Simulation summary

formula & space group & system & method & result \\
\hline
tetragonal Ir$_8$Ge & I4/mmm & - & MS1 & near-Fermi-level density of states (DOS, window half-width ≈ 0.2 eV) 1.149 states/eV per atom \\
orthorhombic Cu$_2$ZnGeSTe$_3$ & Amm2 & - & DFT (PBEsol) & E$_f$ -0.18 eV atom⁻¹ \\
InAl4P4As & I-4 & - & DFT (PBEsol) & directionally averaged hole effective mass (harmonic mean) 0.296 m_0; shear modulus (VRH average) 41.56 GPa; Young's modulus (Voigt–Reuss–Hill average) 106.2 GPa; elastic stiffness constant C$_{11}$ 126.3 GPa; elastic stiffness constant C$_{12}$ 51.43 GPa \\
hexagonal Ti$_2$TaC & P6$_3$/mmc & - & optB88-vdW & E$_f$ -0.48 eV atom⁻¹ \\
monoclinic BaSb$_3$ & P2$_1$/c & ε$_{biax}$ = -1.2% in the (001) plane & hybrid DFT (HSE06) & first-shell Ba bond distance (max.) 3.879 Å; lattice strain perpendicular to the (001) planes 1.040 % \\
NbIrSi & P-62m & on the lattice of MoIrSi & WC & near-Fermi-level density of states (DOS, window half-width ≈ 0.2 eV) 0.949 states/eV per atom \\
tetragonal Ru$_2$Cu$_7$Al$_3$ & I-4m2 & ε$_{biax}$ = +2% in the (001) plane & PET-OMat-S (machine-learned potential) & strain-induced change in total energy 1.102 meV/atom; average in-plane stress (σ$_{xx}$ + σ$_{yy}$)/2 (tensile > 0) 0.452 GPa \\
hexagonal Y$_3$RuSn$_3$Ge$_2$ & P-62m & under uniaxial strain of -1.5% in the [1-100] direction & hybrid DFT (HSE06) & near-Fermi-level density of states (DOS, window half-width ≈ 0.2 eV) 0.407 states/eV per atom; uniaxial stress (tension positive) 0.955 GPa \\